First-principles data

At the rev-vdW-DF2 level, the band of the umbrella of CH3 bonded to Al (one mode per cell) at the reacting site after the step O-SiMe3* + AlMe2(OiPr) → O-AlMe(OiPr)* + SiMe4 (earlier: SiMe3(NMe2) binds at O-H and loses NMe2 as HNMe2) on α-cristobalite SiO2(101) with a single-silanol density of 4.9 nm⁻² (1.6 nm² cell) (remark: not checked against measurements; the product may have lower forms) shows an integrated IR absorption intensity per cell, polarised along the surface normal of 14 km/mol. According to DFT (PBEsol), the band of the scissor of CH2 bonded to C and S (one mode per cell) at the reacting site after the step EtSH → SEt* + H* (EtSH dissociates at a bond to H) on pristine Ru(0001) (1.0 nm² cell) (remark: not checked against measurements; the product may have lower forms) has an integrated IR absorption intensity per cell, polarised along the surface normal of 1.0 km/mol. According to rev-vdW-DF2, the band of the Si-Cl stretch of Cl bonded to Si (2 modes per cell) at the reacting site after the step HfCl3* → HfCl2* + Cl* (earlier: HfCl4 dissociates at its bond to Cl) on bare Si(100), with buckled dimers (p(2×2)) (1.2 nm² cell) (remark: not checked against measurements; the product may have lower forms) has an integrated IR absorption intensity per cell, polarised along the surface normal of 28 km/mol. At the DFT (PBEsol) level, the band of the scissor of NH2 bonded to Si (the lower in wavenumber of 2 such; one mode per cell) at the reacting site after the step N-H* + Hf(NMe2)4 → N-Hf(NMe2)3* + HNMe2 on (10-10) surface of β-Si3N4 bearing 4.5 NH2 and 4.5 NH per square nanometer (1.3 nm² cell) (remark: not checked against measurements; the product may have lower forms; rough, from few k-points) shows an IR intensity per cell summed over both in-plane directions of 5.4 km/mol. At the r2SCAN+rVV10 level, the band of the Ga-O stretch of OH bonded to Ga (the lower in wavenumber of 2 such; one mode per cell) at the reacting site after the step O-H* + O-AlMe2* → (O)2AlMe* + CH4 (earlier: AlMe3 monomer binds at O-H and loses Me as CH4) on amorphous InGaZnO4 surface with 6.9 OH groups per nm² (1.2 nm² cell) (remark: not checked against measurements; one small patch, and a learned potential made the glass; noisy force constants; the product may have lower forms) shows an integrated IR absorption intensity per cell, polarised along the surface normal of 21 km/mol.